{"formula": "adsorbate-free Rh (111) facet", "case": "surface Rh atom (bonded to H and 9 Rh, and to Al of the adsorbate; 0.1 Å above the adsorbate-free surface's top heavy atom) beside reacted AlHMe2 (split into C2H6Al (on Rh) and H (on Rh)), θ = 1.01 nm⁻²", "xc": "r2SCAN on r2SCAN+rVV10 geometries", "remark": "other products may be lower", "Bader atomic charge q(Rh) in the electronic ground state [e]": -0.41, "Bader charge on core-ionised Rh, counting the hole's positive charge [e]": -0.44}